crystal & case & functional & remark & ΔE‡ from the separately adsorbed reactants [eV] \\
\hline
reaction TiCpCl3* + SiCl3* → TiCpCl2* + SiCl4* on Si-terminated TiSi(210) (axes b < c < a) & - & r2SCAN+rVV10//rev-vdW-DF2 & the same calculation in rev-vdW-DF2 missed its lab check & 1.06 \\
step in which adsorbed MoCl$_{5}$ and adsorbed SiH$_{3}$ react to give adsorbed MoCl$_{4}$ and adsorbed SiH$_{3}$Cl on Si-terminated Mo$_{3}$Si(110) & - & RPBE//rev-vdW-DF2 & close to its periodic image, so may depend on the cell's size & 1.21 \\
the reaction CH3C(O)2CHC(CH3)O* + O* → CH3C(O)2CHC(CH2)O* + OH* on Ru(10-15) & - & optB88-vdW//rev-vdW-DF2 & the same calculation in rev-vdW-DF2 missed its lab check & 1.26 \\
bimolecular surface reaction of Al(CH$_{3}$)$_{3}$Cl and Rh(PF$_{3}$)$_{2}$ adsorbates to Rh(CH$_{3}$)(PF$_{3}$)$_{2}$ and Al(CH$_{3}$)$_{2}$Cl adsorbates on the (211) face of rhodium & - & r2SCAN+rVV10//rev-vdW-DF2 & the same calculation in rev-vdW-DF2 missed its lab check; a pose with a barely broken bond is lower; only an estimate, as no saddle converged; the slab's lower magnetic state isn't used & 0.82 \\
reaction CH$_{3}$CH(CH$_{3}$)O* + NH$_{3}$* → CH$_{3}$CH(CH$_{3}$)OH* + NH$_{2}$* on the N/Ti-terminated TiN(100) surface & - & RPBE//rev-vdW-DF2 & the saddle has no imaginary mode on a rigid slab; the top lies below the separated reactants or products & 0.81 \\
the reaction Ti(CH3)Cl3* + Si* → Ti(CH3)Cl2* + SiCl* on Si-terminated C49-TiSi2(021) (axes a < c < b) & - & RPBE//rev-vdW-DF2 & - & 0.57 \\
surface step MoCl* + H* → Mo* + HCl* on a Mo(111) surface & - & r2SCAN+rVV10//rev-vdW-DF2 & the same calculation in rev-vdW-DF2 missed its lab check; freeing the products takes more than this barrier; the saddle is mainly another motion than the bond's breaking; a reactant or product has no intact minimum & 2.80 \\
reaction Rh(acac)3* + H* → Rh(acac)2* + Hacac* on Si-terminated MnP-type RhSi(011) (axes b < a < c) & Hacac: acetylacetone (enol), acac: acetylacetonate & RPBE//rev-vdW-DF2 & the path may rise further; only an estimate, as no saddle converged & 1.00 \\
surface reaction Ir(CH$_{2}$CHCH$_{2}$)(ads) + O(ads) → Ir(CH$_{2}$CHCH)(ads) + OH(ads) on Ir(211) & - & RPBE//rev-vdW-DF2 & - & 1.60 \\
reaction NiCp2* + H* → Ni(Cp)* + CpH* on Si-terminated NiSi2(111) & - & optB88-vdW//rev-vdW-DF2 & the same calculation in rev-vdW-DF2 missed its lab check; the path may rise further; only an estimate, as no saddle converged & 0.62 \\
reaction H2* + F* → HF* + H* on Mo/N-terminated β-Mo2N(001) & - & r2SCAN+rVV10//rev-vdW-DF2 & the same calculation in rev-vdW-DF2 missed its lab check & 1.35 \\
step in which adsorbed Al(C$_{2}$H$_{5}$)$_{2}$ and adsorbed TaBr$_{5}$ react to give adsorbed Al(C$_{2}$H$_{5}$)$_{2}$Br and adsorbed TaBr$_{4}$ on Al-terminated Al$_{3}$Ta(110) & - & r2SCAN+rVV10//rev-vdW-DF2 & the same calculation in rev-vdW-DF2 missed its lab check; a lower minimum lies just before the saddle & 0.01 \\
reaction dmap* + NH3* → Hdmap* + NH2* on Cu(111) & Hdmap: 1-dimethylamino-2-propanol, dmap: 1-dimethylamino-2-propoxide & optB88-vdW//rev-vdW-DF2 & the same calculation in rev-vdW-DF2 missed its lab check & 0.90 \\
the reaction Rh(CH2CHCH2)* + H* → Rh* + CH3CHCH2* on Al/Rh-terminated RhAl(110) & - & rev-vdW-DF2 & this method missed its lab check; the saddle is only one stage's, and another may be higher; DFT didn't follow the whole path & 0.71 \\
the reaction AlH(CH3)2Cl* + RuCl(CO)3* → Ru(CH3)Cl(CO)3* + AlH(CH3)Cl* on Al-terminated RuAl(100) & - & optB88-vdW//rev-vdW-DF2 & the same calculation in rev-vdW-DF2 missed its lab check & 1.70 \\
bimolecular surface reaction of WO$_{2}$Cl$_{2}$ and AlH$_{3}$ adsorbates to AlH$_{3}$Cl and WO$_{2}$Cl adsorbates on the (110) face of tungsten & - & RPBE//rev-vdW-DF2 & a pose with a barely broken bond is lower & 1.18 \\
reaction H$_{2}$* + Br* → HBr* + H* on Al-terminated Al$_{3}$Ti(110) & - & rev-vdW-DF2 & this method missed its lab check; DFT didn't follow the whole path & 1.32 \\
the reaction CoH(PF3)4* + H* → Co(PF3)4* + H2* on Si-terminated CoSi2(111) & - & optB88-vdW//rev-vdW-DF2 & the same calculation in rev-vdW-DF2 missed its lab check; probably too high; only an estimate, as no saddle converged & 1.47 \\
surface step SiI* + H* → HI* + Si* over Si-terminated WSi$_{2}$(112) (tetragonal phase) & - & rev-vdW-DF2 & this method missed its lab check; only an estimate, as no saddle converged & 1.41 \\
surface reaction CH$_{3}$NC(CH$_{3}$)NCH$_{2}$(ads) + O(ads) → CH$_{3}$NC(CH$_{3}$)NCH(ads) + OH(ads) on Co(0001) & - & r2SCAN+rVV10//rev-vdW-DF2 & the same calculation in rev-vdW-DF2 missed its lab check & 0.71 \\
AlH(CH$_{3}$)$_{2}$Cl* + Ti(CH$_{3}$)Cl$_{2}$* ⟶ Ti(CH$_{3}$)$_{2}$Cl$_{2}$* + AlH(CH$_{3}$)Cl* step at the Al-terminated γ-TiAl (110) slab & - & RPBE//rev-vdW-DF2 & a bond is so stretched that an adsorbate may be little more than its pieces; may include the slab's own magnetism; close to its periodic image, so may depend on the cell's size; a lower path, on which other bonds change too, may exist; the barrier may be far too high, as the path may not begin at the reactant's lowest pose; only an estimate, as no saddle converged & 1.04 \\
reaction Ni(CH2CHCH2)(Cp)* + H* → Ni(Cp)* + CH3CHCH2* on Ni-terminated δ-Ni2Si(100) (axes b < a < c) & - & optB88-vdW//rev-vdW-DF2 & the same calculation in rev-vdW-DF2 missed its lab check; only an estimate, as no saddle converged & 0.67 \\
reaction MoOCl4* + SiH3* → MoOCl3* + SiH3Cl* on Mo/Si-terminated tetragonal MoSi2(110) & - & RPBE//rev-vdW-DF2 & the barrier may be too low, as DFT didn't follow the whole path & 0.34 \\
the reaction CHCHCCHCH* + O* → CHCHCCHC* + OH* on Ni(111) & - & optB88-vdW//rev-vdW-DF2 & the same calculation in rev-vdW-DF2 missed its lab check & 1.57 \\